First-principles data

We ran r2SCAN on Sr3Fe2TeO9 in C2/m, no. 12 (elements: metals) and found that its minimum anti-site pair energy is 1.69 eV.
We ran r2SCAN on the (100) surface of Hf3N4 in I4/mmm and found that its r²SCAN adsorption energy of H is -1.49 eV, its r²SCAN adsorption energy of Cl is -1.22 eV and its r2SCAN adsorption energy of H relative to that of Cl is -0.27 eV.
We ran r2SCAN on a neutral Sc monovacancy (V_Sc) in Sc6WO12 in R-3, no. 148 (in the scandium-rich limit) and found that its E_f is 13.12 eV.
When IrAsTe in P213, no. 198 is calculated with r2SCAN, the volume is 19.9 Å^3/atom.
When C40 HfSn2 is calculated with r2SCAN, the calculated density is 10.34 g/cc, the signed distance to the hull of all other phases (positive above) is -2 meV/atom, the cohesive energy Ec is 4.56 eV atom⁻¹ and the DOS(EF) is 0.38 per eV per atom.
When Ti3GaN in Cmcm is calculated with r2SCAN, the bulk elastic modulus is 167 GPa.
We ran r²SCAN+rVV10 on a neutral I monovacancy (V_I) in SrInI3 in Cmcm, no. 63 (in the iodine-rich limit) and found that its E_f is 3.12 eV.
When Ti2BN in Cmcm, no. 63 is calculated with HSE06, the computed E_gap is 0.00 eV.
When BaBi2F8 in C2/m, no. 12 is calculated with an optimally tuned hybrid (PBE-based, with a spin-orbit correction), the computed difference between the minimum direct gap and the fundamental gap with the optimally tuned hybrid functional is 0.02 eV.
We ran r2SCAN on Ta4Nb3Co6 in R-3m, no. 166 and found that its highest magnetic moment on any atom is 1.05 μ_B, its net magnetization is 0.00 T, its magnitude of the spin polarization at the Fermi level is 0.00 % and its E(lowest non-FM order) − E(FM) is -7 meV per magnetic atom.
We ran r2SCAN on BaSr7Rh8Te8O48 in C2, no. 5 and found that its bulk elastic modulus is 103 GPa.
When WIr2(010) surface in Cmcm, no. 63 is calculated with r2SCAN, the surface energy σ is 3.05 J/m².